First-principles data

At the r²SCAN+rVV10 level, AsTeSe3 in P21/m shows a plasma energy along the a direction of 2.82 eV, a plasma frequency ωp along b of 2.27 eV, an ωp,c of 0.68 eV and an ωp (maximum over directions) of 2.83 eV.